First-principles data

We ran rev-vdW-DF2 on the band of the O-H stretch of weakly hydrogen-bonded OH bonded to three Mg (3 modes per cell) at the reacting site after the step O-H* + SiMe3(NMe2) → O-SiMe3* + HNMe2 on hydroxylated MgO(111), with 13.1 bridging OH per nm² (0.9 nm² cell) (remark: not checked against measurements; the product may have lower forms) and found that its IR intensity per cell from the dynamic dipole normal to the surface is 74 km/mol.